At the DFT (r2SCAN) level, In$_{9}$B (P$\bar{1}$) shows a V/N of 24.9 Å³ per atom.
At the r2SCAN+U level, CdGaMoO$_{4}$ (R3m) shows a V/N of 12.5 Å³ per atom.